Simulation summary

Cd3Hg3S2Se4 [P1, triclinic] was studied in M06-SX, where its energy of mixing from Cd3SSe2 and Hg3SSe2 in the Cc structure equals -5.182 meV/atom.